Ca2NiPd in Fm-3m (on the lattice of Ca2PtPd) was studied in HSEsol, where its theoretical VBM–CBM gap equals 0.00 eV. Ti<sub>2</sub>Mg in Cmcm was studied in r2SCAN meta-GGA, where its theoretical VBM–CBM gap equals 0.00 eV. InSc<sub>2</sub>AlSb<sub>4</sub> in R3m was studied in HSE06 hybrid DFT, where its theoretical VBM–CBM gap equals 1.06 eV. Within DD-r²SCANH, GeC in P4<sub>2</sub>/mnm (with the lattice vectors of SiC) is found to have a theoretical VBM–CBM gap of 3.21 eV.